With DFT-HSE06, we obtain for monoclinic MnFeCo₃PtNi₂ in P2/m, No. 10 (+2.4% (001) biaxial strain) a net magnetization of 1.85 μB per atom.